{"compound": "defect complex of Hf_In and H near the interface of amorphous HfO2 on amorphous In2O3", "system": "in the amorphous In2O3, 3.0 Å away from interface 1", "method": "DFT-r2SCAN", "remark": "one site in one model; not checked against measurements", "binding energy (positive if bound) relative to interstitial H 4.9 Å into the amorphous In2O3, Fermi level at mid-gap of amorphous In2O3 [eV]": -0.29, "H binding energy relative to interstitial H 4.9 Å into a-In2O3, positive if bound, EF at the CBM of a-In2O3 [eV]": -0.29}